crystal  space group  theory  remark  computed least direct gap [eV]
KLiTe  P6₃/mmc  HSE06  -  3.17
TmAgF₄  P2₁/m  HSE06  4f levels left out  4.55
C₂H₂N₃Cl  Cmc2₁  HSE06  -  5.57
CsMnIO6  P312  r²SCAN  -  2.51